We ran PBEsol on AlZr2Au3 (space group P4/mmm, #123) and found that its minimum optical phonon frequency ω_min at the Γ point (imaginary modes negative) is 55.50 cm-1, its ρ_ph(300 K) in the ab plane is 17.56 μΩ·cm, its c-axis electron-phonon resistivity at room temperature is 27.43 μΩ·cm, its electron-phonon coupling parameter is 0.623 and its electronic MFP λ_e (T = 300 K) is 5.068 nm.

We ran r2SCAN on Si6GeC5 (space group P31m) (+4.5% shear strain between [1-100] and [0001]) and found that its minimum optical phonon frequency ω_min at the Γ point (imaginary modes negative) is 191.3 cm-1.